Calculated properties

1. BaCu2Sb2 in I4/mmm: r2SCAN 5p orbital population per Sb atom (occupied states) 4.2, antimony 5p band centre (filled states only, Fermi level at zero) -3.26 eV
2. Cu2PtGa in Pmmn: r2SCAN 3d orbital population per Cu atom (occupied states) 9.7, copper 3d band centre (filled states only, Fermi level at zero) -3.05 eV, 5d orbital population per Pt atom (occupied states) 9.1, platinum 5d band centre (filled states only, Fermi level at zero) -3.70 eV, 4s orbital population per Ga atom (occupied states) 1.3, gallium 4s band centre (filled states only, Fermi level at zero) -7.53 eV
3. BaPd2In5 in Immm: r2SCAN 5p orbital population per In atom (occupied states) 2.1, indium 5p band centre (filled states only, Fermi level at zero) -2.98 eV
4. MgBi2 in I4/mmm: r2SCAN+rVV10 6s orbital population per Bi atom (occupied states) 1.9, bismuth 6s band centre (filled states only, Fermi level at zero) -10.97 eV, 6p orbital population per Bi atom (occupied states) 3.6, bismuth 6p band centre (filled states only, Fermi level at zero) -2.65 eV
5. Ba2Cu5Al5 in Amm2: r2SCAN 5p orbital population per Ba atom (occupied states) 6.0, barium 5p band centre (filled states only, Fermi level at zero) -13.69 eV, 3d orbital population per Cu atom (occupied states) 9.8, copper 3d band centre (filled states only, Fermi level at zero) -3.27 eV, 3p orbital population per Al atom (occupied states) 2.8, aluminum 3p band centre (filled states only, Fermi level at zero) -3.06 eV
6. C20H24CdCl2N4O10 in P-1: r2SCAN+rVV10 2p orbital population per N atom (occupied states) 3.2, occupied N 2p band centre relative to the VBM -5.12 eV, 1s orbital population per H atom (occupied states) 0.7, occupied H 1s band centre relative to the VBM -5.99 eV, 4d orbital population per Cd atom (occupied states) 10, occupied Cd 4d band centre relative to the VBM -6.89 eV
7. ZrIrSn in P-62m: r2SCAN 4d orbital population per Zr atom (occupied states) 3.0, zirconium 4d band centre (filled states only, Fermi level at zero) -2.82 eV, 5d orbital population per Ir atom (occupied states) 8.1, iridium 5d band centre (filled states only, Fermi level at zero) -3.19 eV, 5s orbital population per Sn atom (occupied states) 1.3, tin 5s band centre (filled states only, Fermi level at zero) -8.64 eV
8. La3Au2Sn4 in C2/m: r2SCAN 5s orbital population per Sn atom (occupied states) 1.4, tin 5s band centre (filled states only, Fermi level at zero) -7.64 eV, 5p orbital population per Sn atom (occupied states) 2.9, tin 5p band centre (filled states only, Fermi level at zero) -2.56 eV
9. RbK2TaTe4 in I-42m: r2SCAN+rVV10 4p orbital population per Rb atom (occupied states) 6.0, occupied Rb 4p band centre relative to the VBM -11.08 eV, 3p orbital population per K atom (occupied states) 6.0, occupied K 3p band centre relative to the VBM -13.86 eV, 5d orbital population per Ta atom (occupied states) 3.7, occupied Ta 5d band centre relative to the VBM -1.95 eV
10. C3H11MnNO8P2 in P-1: r2SCAN+U+rVV10 2p orbital population per C atom (occupied states) 2.9, occupied C 2p band centre relative to the VBM -5.75 eV, 3p orbital population per P atom (occupied states) 1.3, occupied P 3p band centre relative to the VBM -6.14 eV, 2p orbital population per O atom (occupied states) 5.0, occupied O 2p band centre relative to the VBM -4.24 eV
11. C15H13N3O2 in Pc: r2SCAN+rVV10 2p orbital population per C atom (occupied states) 2.8, occupied C 2p band centre relative to the VBM -5.30 eV, 1s orbital population per H atom (occupied states) 0.7, occupied H 1s band centre relative to the VBM -6.43 eV, 2p orbital population per O atom (occupied states) 4.4, occupied O 2p band centre relative to the VBM -4.23 eV
12. C6H4BrClO in P21/c: r2SCAN+rVV10 4p orbital population per Br atom (occupied states) 5.0, occupied Br 4p band centre relative to the VBM -2.54 eV, 3p orbital population per Cl atom (occupied states) 5.0, occupied Cl 3p band centre relative to the VBM -3.27 eV
13. Cu2InBS4 in I-4: r2SCAN 3d orbital population per Cu atom (occupied states) 9.8, occupied Cu 3d band centre relative to the VBM -1.76 eV, 5s orbital population per In atom (occupied states) 1.0, occupied In 5s band centre relative to the VBM -7.27 eV, 5p orbital population per In atom (occupied states) 1.6, 2p orbital population per B atom (occupied states) 2.3
14. Cs2Ag2NpSe4 in C2/m: r2SCAN+rVV10 5p orbital population per Cs atom (occupied states) 6.0, occupied Cs 5p band centre relative to the VBM -8.69 eV, 4d orbital population per Ag atom (occupied states) 9.8, occupied Ag 4d band centre relative to the VBM -3.74 eV, 6d orbital population per Np atom (occupied states) 2.3, 5f orbital population per Np atom (occupied states) 4.0
15. NaTlTiCl6 in P312: r2SCAN+rVV10 6s orbital population per Tl atom (occupied states) 1.9, occupied Tl 6s band centre relative to the VBM -3.01 eV, 6p orbital population per Tl atom (occupied states) 0.7, 3d orbital population per Ti atom (occupied states) 2.4, 3p orbital population per Cl atom (occupied states) 5.4, occupied Cl 3p band centre relative to the VBM -2.25 eV
16. Au2BiSb3 in R-3: r2SCAN+rVV10 5s orbital population per Sb atom (occupied states) 1.8, antimony 5s band centre (filled states only, Fermi level at zero) -9.37 eV, 5p orbital population per Sb atom (occupied states) 3.3, antimony 5p band centre (filled states only, Fermi level at zero) -3.35 eV